CrMnAl$_{2}$, (110) slab, about 10 Å thick, with Cd for the outermost Al
functional: PBEsol
mean distance to the nearest neighbour: 2.371 Å
height between the outermost atoms: 9.816 Å
distance from a replaced site to the nearest atom of the rest of the film: 2.665 Å

SrPd$_{4}$In (F-43m), Co on the Pd site ($\mathrm{Co_{Pd}}$), 1 in 16
functional: HSE06
density of states within about 0.4 eV of the Fermi level: 0.276 states/eV per atom
spin polarisation near the Fermi level: -8.50 %
net spin moment of the cell: 2.195 μB
largest spin moment on one atom: 2.079 μB

MoSi$_{7}$C$_{8}$ (I-4m2), Ge on the Si site ($\mathrm{Ge_{Si}}$) (site 1 of 2), 1 in 14
functional: HSEsol
density of states within about 0.4 eV of the Fermi level: 0.019 states/eV per atom
net spin moment of the cell: 4 μB
largest spin moment on one atom: 1.143 μB

Cd$_{4}$Hg$_{2}$S$_{5}$Te (C222), neutral antisite Te on the S sublattice ($\mathrm{Te_{S}}$) (site 1 of 3), 24-atom cell, from the pure elements
functional: LDA
remark: doubtful: it includes the strain energy of another functional's geometry
defect formation energy: 0.34 eV

Hf$_{2}$PdGe$_{2}$ (P4/mbm)
functional: HSE12
density of states within about 0.2 eV of the Fermi level: 0.278 states/eV per atom

Pd2Al (Pnma), Fe substituting for Pd (site 2 of 2), 1 in 16
functional: r2SCAN
lattice constant a: 5.431 Å
lattice constant b: 4.047 Å
lattice constant c: 7.819 Å
mean distance from the doped site to its 13 nearest neighbours: 2.773 Å
change in volume per atom: -0.113 %

LaN$_{2}$ (I4/mmm), C on the N site ($\mathrm{C_{N}}$), 4.17% C
functional: r2SCAN
lattice constant a: 3.746 Å
lattice constant c: 6.269 Å
mean distance from the doped site to its nearest neighbour: 1.210 Å
change in volume per atom: 1.388 %

Ge$_{2}$Si$_{5}$C (P3m1)
functional: WC
density of states within about 0.4 eV of the Fermi level: 0.090 states/eV per atom